Calculated properties

r2SCAN predicts that interstitial H at the coincidence interface of tetragonal MoSi2(110) with Ru(0001) (one solute atom per 1.24 nm², matched at 7:19 surface cells, rotated by 4.2°, Ru strained by 1.6% and 1.3%) (remark: not checked against measurements; an idealized interface, with no sites tried inside the Ru; the conductor would break within itself first) has a free-surface segregation energy from an interstitial site in bulk MoSi2 (negative if bound) (solute on the MoSi2 fracture surface) of -1.58 eV. r2SCAN predicts that interstitial H at the coincidence interface of tetragonal MoSi2(110) with TiN(001) (one solute atom per 1.06 nm², matched at 6:12 surface cells, rotated by 1.7°, TiN strained by 2.7% and -3.8%) (remark: not checked against measurements; an idealized interface, with no sites tried inside the TiN) has a free-surface segregation energy from an interstitial site in bulk MoSi2 (negative if bound) (solute on the MoSi2 fracture surface) of -1.59 eV.